Simulation summary

When the etch step Cl2(g) → Cl (held as an anion, near the surface but with no covalent bond to it) + Cl (on a further Si and a further Si), with the surface's Si-Si parted (the first reaction of Cl2 near the Si-Si back bond of (*Si)SiCl3; once the site has reacted with 2 Cl2) on Si(100)-(2×1), with one Cl on each dimer atom (1.18 nm² cell) is calculated with HSE06-D3(BJ)//r2SCAN+rVV10 (remark: not checked against measurements; includes the strain of a crowded layer), the E_ads before reaction (negative = bound) is -0.20 eV and the reaction energy relative to the separated reactants is 0.70 eV.
We ran HSE06-D3(BJ)//r2SCAN+rVV10 on the ligand transfer O* + CCl4 → O-CCl3* + Cl*, which hands Cl to a top Si atom (originally bonded to 4 O) on amorphous SiO2 with a free OH coverage of 1.4 per nm² (cell area 1.45 nm²) (remark: not checked against measurements; one patch of a glass that a learned potential made; the site is in a strained three-membered ring; the surface is metastable, as it has a lower form) and found that its E_ads before reaction (negative = bound) is -0.62 eV and its reaction energy relative to the separated reactants is -1.78 eV.